Calculated properties

Crystal  Space group  Case  Theory  Remark  Result
HfZrO₄ (hafnium zirconium oxide)  No. 7  Ti atom occupying a Hf lattice site (Ti(Hf)), net spin 0 μB at charge 0 and 1 μB at charge -1  DD-r2SCAN  such values missed their lab check  emission width at 0 K (electron capture at charge 0) 0.59 eV
m-HfO₂  -  Ti-N pair (Ti(Hf)–Nᵢ), net spin 0 μB at charge +1 and 1 μB at charge 0, in a metastable form at charge 0  HSE06  one charge is never the lowest (negative U); the host also self-traps holes; such values missed their lab check  emission width at 0 K (hole capture at charge 0) 0.54 eV
β-Si₃N₄  -  Ge-H pair (Ge(Si)–Hᵢ), net spin 1 μB at charge 0 and 0 μB at charge -1  HISS  it has rearranged away from the named sites; one charge is never the lowest (negative U); such values missed their lab check  emission width at 0 K (electron capture at charge 0) 0.61 eV; emission width at 0 K (hole capture at charge -1) 0.55 eV